| Compound | Space group | System | Theory | Remark | Result | experiment |
|---|---|---|---|---|---|---|
| ordered Cd0.25Hg0.75S | #7 | - | revPBE0 | - | computed bandgap 1.52 eV | - |
| VSn2TaTe7Se | #6 | at 8 GPa | r2SCAN+D3(BJ) | - | reflectance at 589 nm 49.40 %; optical constant n at 589 nm 3.124; imaginary part of the refractive index at 589 nm 2.773; optical constant n at 193 nm 1.507; imaginary part of the refractive index at 193 nm 2.195 | - |
| ZrTi4Se10 | P-3m1 | at 1 GPa | r2SCAN+rVV10 | - | N(E) within ~0.4 eV of E_F 0.292 states/eV per atom | - |
| K2NaYb3S6 | #12 | - | DFT-LDA | 4f levels left out | computed min. direct gap 2.636 eV | - |
| La2TaNbO8 | #3 | +1.5% shear strain between [100] and [010] | r2SCAN meta-GGA | - | directionally averaged hole effective mass (harmonic mean) 1.940 m₀; ΔE vs. the undeformed cell 0.573 meV/atom; τ 0.882 GPa | - |
| AgAuCdSiSe4 | #82 | - | PET-OMat-S (machine-learned potential) | without LO-TO splitting | maximum zone-center phonon frequency (no LO-TO splitting) 375 1/cm | - |
| Ti4Mn2Rh4Au2Al3Ga | #42 | - | HSEsol | - | computed bandgap 0.00 eV | - |
| ferrite (iron) | - | - | SCAN | - | net magnetization 2.57 μB per atom | saturation moment per atom = 2.216 μB (extrapolated to 0 K) |
| Al6AsN5 | #8 | - | DFT (PBEsol) | - | cell volume per atom 12.0 Å3/atom | - |
| Ga4Si3GeO14 | #166 | - | GW (G0W0 from PBE) | - | computed bandgap 3.53 eV | - |
| MnFe5Co2 | #139 | - | DFT (PBEsol) | - | lattice parameter along the a axis 5.606 Å; c lattice constant 5.561 Å; crystal density 8.589 g cm⁻³; nearest-neighbor distance averaged over all atoms 2.421 Å | - |
| ZrTa2Ti3Sn3 | #38 | on the lattice of Hf2ZrTi3Sn3 | r2SCAN meta-GGA | - | N(E) within ~0.2 eV of E_F 0.671 states/eV per atom; VRH shear modulus G 29.75 GPa; VRH Young's modulus 81.87 GPa; Poisson's ratio (Voigt–Reuss–Hill average) 0.376; longitudinal sound velocity v_l (polycrystalline) 4.181 km s⁻¹; transverse sound velocity v_t of the polycrystalline aggregate 1.865 km s⁻¹ | - |
| Fe6Ga2N | #225 | - | MACE-MPA-0 (machine-learned potential) | doubtful: the cell is unstable against strain in DFT | B_0 182 GPa | - |
| TiAg5 | #65 | - | SevenNet-l3i5 (machine-learned potential) | - | B_0 100 GPa | - |
| TaMn2AlB4 | Pmmm | - | r2SCAN meta-GGA | - | net magnetization 0.57 μB per atom | - |
| xenon tetrafluoride | #87 | at 4 GPa | r2SCAN+D3(BJ)-ATM | - | computed bandgap 3.55 eV | - |